Computed values

crystal; space group; functional; result
ordered Cs0.5Rb0.5GdS2; No. 187; r2SCAN+rVV10; "field gradient Vzz (Cs) -17.7 ×10²¹ V/m²; field gradient's asymmetry (Cs) 0.00; quadrupole coupling size (Cs) 1.47 MHz; highest NQR line (Cs) 0.314 MHz; field gradient Vzz (Rb) -6.83 ×10²¹ V/m²; field gradient's asymmetry (Rb) 0.00"
I1 Li3 Te1; No. 11; r2SCAN+rVV10; "mean Bader basin volume (Li) 4.1 Å³; mean Bader basin volume (Te) 62.7 Å³; mean Bader basin volume (I) 59.8 Å³"
Ag5SbO4; C2/m; r²SCAN; "electrons per atom (filled shells, Ag 4d) 9.9; band centre from the Fermi level (filled shells, Ag 4d) -3.70 eV; electrons per atom (filled shells, Sb 5s) 0.7; band centre from the Fermi level (filled shells, Sb 5s) -9.36 eV; electrons per atom (filled shells, Sb 5p) 1.1; band centre from the Fermi level (filled shells, Sb 5p) -6.07 eV"
Ag1 Sb1 Se3 Sn1; No. 11; r2SCAN+rVV10; distance to the next valence band 0.40 eV
KSnF5; C2/c; r²SCAN; "mean Bader charge (K) 0.92 e; mean Bader charge (Sn) 2.85 e; mean Bader charge (F) -0.75 e"
Cs3RhF7 (cesium rhodium fluoride); No. 127; r²SCAN; "mean Bader basin volume (Cs) 34.7 Å³; mean Bader basin volume (Rh) 10.3 Å³; mean Bader basin volume (F) 15.6 Å³"
Mg2Zn5Ga3 intermetallic; No. 72; r²SCAN; resistivity times mean free path along worst axis 23.6 ×10⁻¹⁶ Ω m²
NaU2Se6 (sodium uranium selenide); No. 71; r2SCAN+rVV10; "mean Bader basin volume (Na) 10.1 Å³; mean Bader basin volume (U) 19.7 Å³; mean Bader basin volume (Se) 29.7 Å³"